Within DFT (PBEsol), orthorhombic ordered Hf0.25Ti0.75Si (space group No. 47) (-0.75% uniaxial strain parallel to [001]) is found to have a calculated band gap of 0.00 eV.
rhombohedral CuK5Sb2 (space group No. 166) ((0001)-plane biaxial strain: -2.4%) was studied in DFT (PBEsol), where its strain energy equals 6.024 meV/atom and its mean biaxial stress (tension positive) equals -1.212 GPa.
Within DFT (PBEsol), trigonal Cd2BaPSb (space group No. 156) is found to have a density of 6.048 g/cc, an average distance from each atom to its closest neighbor of 2.851 angstrom, a lattice parameter a of 4.583 angstrom, a unit-cell parameter c of 7.771 angstrom and a mean bond length between the Ba site and its 12 nearest neighbours of 3.637 angstrom.
orthorhombic tridymite (SiO2) (space group No. 20) (+0.75% uniaxial strain parallel to [100]) was studied in DFT (PBE), where its longest Si–X distance (X = first-shell neighbor) equals 1.627 angstrom and its ⟨ε⊥⟩ equals 0.103 %.
Within DFT-LDA, CuAu-ordered Ga0.5Al0.5N is found to have an E_f of -1.28 eV atom⁻¹.
Within MACE-MPA-0 (machine-learned potential), Ga6Al2SbAs7 (space group P3m1) is found to have an elastic stiffness coefficient c44 of 25.62 GPa, a ν (Hill average) of 0.299, an empirically estimated Vickers hardness of 4.639 GPa, a longitudinal sound velocity vl (polycrystalline) of 4.736 km s⁻¹, a S-wave velocity of the polycrystalline material of 2.537 km s⁻¹ and a Debye temperature (elastic) of 291.2 K.
Within DFT (PBE), Pb4MgS4Se (space group Cm) is found to have a hole conductivity effective mass (directional harmonic mean) of 0.228 m_e.
Ga4InAs5 (space group R3m) was studied in GFN1-xTB (tight binding), where its cell volume per atom equals 24.2 Å³/atom.
BaSrZrNbO6 (space group F-43m) was studied in DFT (PBEsol), where its E_f equals -3.14 eV atom⁻¹.
Nb3Pt2Al7 (space group Fmmm) (on the lattice of Nb3Ni2Al7) was studied in DFT (PBEsol), where its average distance from each atom to its closest neighbor equals 2.683 angstrom and its mean bond length between the Pt site and its 12 nearest neighbours equals 2.774 angstrom.
trigonal PdCo2 (space group No. 164) was studied in DFT (PBE), where its lattice parameter a equals 2.629 angstrom, its unit-cell parameter c equals 6.301 angstrom, its density equals 9.875 g/cc, its average distance from each atom to its closest neighbor equals 2.495 angstrom, its minimum first-shell distance around Pd equals 2.629 angstrom and its longest Pd–X distance (X = first-shell neighbor) equals 2.676 angstrom.
Experiment gives InGaZnO4 (R-3m) a density of 6.1 g/cm³ (single crystal, epitaxial film, X-ray reflectivity). InGaZnO4 (space group R3m) (-0.8% biaxial strain in the (0001) plane) was studied in DFT (PBE), where its lattice parameter a equals 3.329 angstrom, its unit-cell parameter c equals 26.30 angstrom, its density equals 6.193 g/cc, its average distance from each atom to its closest neighbor equals 2.005 angstrom, its minimum first-shell distance around Zn equals 1.994 angstrom and its longest Zn–X distance (X = first-shell neighbor) equals 2.013 angstrom.